{"formula": "CuZn2GaSe4", "sg": "P-42m, no. 111", "xc": "DFT-r2SCAN", "volume [A^3/atom]": 22.2}